- BiI3 (#162), Bi-site Sn (Sn_Bi), Δμ from equilibrium with the host's decomposition products: r²SCAN+rVV10 with HSE06 band edges defect formation enthalpy with the Fermi energy at midgap 0.54 eV
- CaCo2O4 (#62), H at an interstitial site (H_i), Δμ at the growth limit of lowest defect ΔH_f: r²SCAN with HSE06 band edges defect formation enthalpy with the Fermi energy at midgap 1.55 eV
- TiGeTe6 (C2/m), F on Te's site, site 4i at 0.35 0 0.98, in the growth that favours it most: r²SCAN+rVV10 with HSE06 band edges (remark: further charges may be stable) defect formation enthalpy with the Fermi energy at midgap 1.89 eV
- monoclinic RbTaO3, Rb-site Ba (Ba_Rb), 4i site at (0.34, 0, 0.26), under the growth conditions most favorable for the defect: r²SCAN with HSE06 band edges (remark: further charges may be stable) defect formation enthalpy with the Fermi energy at midgap -0.90 eV